- In2SnTe [I-42d]: r2SCAN, harmonic lowest Γ-point optical phonon frequency (r2SCAN, negative if imaginary) 36 cm-1, max. phonon frequency at q = 0 (r2SCAN, without NAC) 195 cm-1, minimum r2SCAN phonon frequency at cell-doubling zone-boundary points (negative if imaginary) 28 cm-1, largest imaginary phonon frequency (r2SCAN, given as negative, 0 if none) 0 cm-1, max. phonon freq. (r2SCAN) 195 cm-1, phonon DOS centroid (r2SCAN) 105 cm-1
- K2SiAs2 [Ibam]: r²SCAN ΔHf -0.6 eV atom⁻¹